Simulation summary

When the (010) surface of CsC [Pnma, #62] (7.4 Å film) is calculated with LDA (remark: doubtful: the cells may differ in a second way, such as a distortion that only some of them made, so their differences needn't come from the stated change), the ionization potential is 2.86 eV.
When the (010) surface of ordered Ge0.75Si0.25 [Pmm2, #25] (6.5 Å film, hydrogen-capped) is calculated with LDA, the ionization potential is 4.11 eV.
When the (010) surface of Zn2SrK2S4 [C2/m, #12] (8.0 Å film) is calculated with r²SCAN, the ionization potential is 4.29 eV.
When a (010)-cut slab of ordered Mg0.5Hg0.5S (about 9 Å thick (on the ordered crystal's own axes)) is calculated with PBEsol+U, the ionization potential is 5.81 eV.